| compound | space group | case | theory | remark | result | lab value |
|---|---|---|---|---|---|---|
| YBe2(BO3)2(OH)·H2O | P1 | - | HSE06 with spin-orbit coupling | - | calculated electronic band gap 7.5 eV | - |
| Li4ZrGa6Al9 | R-3m | - | r2SCAN meta-GGA | - | theoretical density 4.00 g/cm^3; energy relative to the most stable decomposition products 62 meV atom⁻¹; E_coh 3.27 eV per atom; electronic density of states at the Fermi level N(EF) 0.28 per eV per atom | - |
| BeGeP2 | I-42d | - | r2SCAN meta-GGA | - | total magnetic moment per atom 0.0 μ_B/atom | - |
| La8LuSc5Al2O24 | P-1 | - | r2SCAN meta-GGA | - | total magnetic moment per atom 0.0 μ_B/atom | - |
| InSn3As | Pmn21 | - | r2SCAN, with independent particles | - | film extinction coefficient at 365 nm 2.63; n (film, λ = 365 nm) 3.67 | - |
| CsHg2AlSe4 | P3121 | - | r2SCAN meta-GGA | - | theoretical density 5.68 g/cm^3; energy relative to the most stable decomposition products 23 meV atom⁻¹; E_coh 2.72 eV per atom | - |
| LiCo2Ga3 | P-3m1 | - | r2SCAN meta-GGA | - | V/N 12 Å³/atom | - |
| Sc2ZrCdB4 | P-6m2 | - | r2SCAN meta-GGA | - | theoretical density 5.27 g/cm^3; energy relative to the most stable decomposition products 51 meV atom⁻¹; E_coh 5.71 eV per atom; electronic density of states at the Fermi level N(EF) 0.49 per eV per atom | - |
| KY2AgO4 | P-3m1 | - | DD-r2SCANH with spin-orbit coupling | - | energy by which the lowest direct gap exceeds the band gap with the DD-r2SCANH functional 0.30 eV | - |
| LiPdGa2 | Fm-3m | - | r2SCAN meta-GGA | - | theoretical density 7.37 g/cm^3; energy relative to the most stable decomposition products 8 meV atom⁻¹; E_coh 3.36 eV per atom; electronic density of states at the Fermi level N(EF) 0.20 per eV per atom | - |
| K3TaSeS3 | R3m | - | DD-r2SCANH with spin-orbit coupling | - | calculated electronic band gap 4.4 eV | - |
| scheelite-type SrMoO4 | - | (211) surface | r2SCAN meta-GGA | - | E_surf 0.7 J/m^2 | - |
| ScWC2 | R-3m | - | r2SCAN meta-GGA | - | electrical resistivity at 300 K 71 μΩ·cm | - |
| Pd7Au2O10 | I41 | gap: HSE06, wavelength: 193, period: 100, width: 30, height: 150 | Meep, on r2SCAN | - | WGP extinction ratio at 193 nm 27.0 dB; TM transmittance of the wire-grid polarizer at 193 nm 28 % | - |
| Ta2MoC3 | P63/mmc | - | r2SCAN meta-GGA | - | total magnetic moment per atom 0.0 μ_B/atom | - |
| SrNd3Te4 | Pm-3m | wavelength: 633, thickness: 10 | PBEsol, from the optical spectrum | - | Drude plasma frequency 4.89 eV | - |
| tetragonal PbTiO3 | P4mm | - | r2SCAN meta-GGA | - | bulk modulus B0 73 GPa | bulk modulus = 85.7 GPa (tetragonal perovskite, X-ray diffraction) |
| AgAu4I3Br2 | C2221 | - | HSEsol | - | V/N 32 Å³/atom | - |
| MnGeO4 | Pmmm | (210) surface | r2SCAN meta-GGA | may be polar | E_surf 1.4 J/m^2 | - |
| HfTaN2 | Pbcm | - | r2SCAN meta-GGA | - | heat of formation -1.5 eV per atom | - |
| GeS2 | I-42d | - | r2SCAN with the gap of HSE06, with independent particles | - | film extinction coefficient at 532 nm 0.00; n (film, λ = 532 nm) 2.46 | - |
| LiWSbO6 | R3 | - | r2SCAN meta-GGA | - | theoretical density 6.73 g/cm^3; energy relative to the most stable decomposition products 53 meV atom⁻¹; E_coh 5.25 eV per atom | - |
| K2YScO4 | R-3m | - | r2SCAN meta-GGA | - | total magnetic moment per atom 0.0 μ_B/atom | - |
| ScMgAl2 | P4/mmm | (111) surface | r2SCAN+rVV10 | - | E_surf 1.5 J/m^2 | - |